Computed values

Calculations on the Fe–B complex (Fe_{Ga}–B_{Ga}) in wurtzite GaN (net charge +1, spin quantum number 3, approx. C1 local symmetry) with HSE06 (remark: a state with opposed spins is lower; not HSE06's ground state) yield a spin population summed over all B atoms of 0.01 electrons, a spin population summed over all Fe atoms of 4.15 electrons, a spin population summed over all Ga atoms of 0.08 electrons and a spin population summed over all N atoms of 1.76 electrons.

Calculations on the vacancy–C complex (V_{B}–C_{B}) in h-BN (charge 0, S = 1, close to Cs site symmetry, experimental lattice parameters) with PBEsol on HSE06 geometries (remark: not fully relaxed) yield a spin population summed over all B atoms of 0.06 electrons, a spin population summed over all C atoms of 0.00 electrons and a spin population summed over all N atoms of 1.94 electrons.

Calculations on the Se–B complex (Se_{Si}–B_{Si}) in diamond cubic Si (charge state 0, total spin 1/2, point group approx. Cs) with DD-PBE0 on HSE06 geometries (remark: probably depends on the cell's size) yield a spin population summed over all B atoms of 0.09 electrons, a spin population summed over all Se atoms of 0.03 electrons and a spin population summed over all Si atoms of 0.89 electrons.

Calculations on B on Mg's site next to a vacancy of O in MgO (Fm-3m) (charge +2, spin 1/2, about Cs symmetry) with HSE06 yield a spin population summed over all B atoms of 0.02 electrons, a spin population summed over all Mg atoms of 0.73 electrons and a spin population summed over all O atoms of 0.25 electrons.